Calculated properties

Compound & Symmetry & Theory & ΔEf [eV atom⁻¹] \\
\hline
La5IrSe4 & I4/m & r2SCAN & -1.98 \\
Ti2CuAl5 & Pbam & r2SCAN & -0.46 \\
SrMg5In2 & Immm & r2SCAN & -0.22 \\
Bi3SbTe6 & R3m & HSE06 & -0.22 \\
Ag4Au3 & Immm & r2SCAN & -0.07 \\
Cd2SbBr & I-42d & r2SCAN & -0.42 \\
SiTeS & C2/m & HSE06 & -0.42 \\
HgAs2 & P-3m1 & r2SCAN+rVV10 & 0.04 \\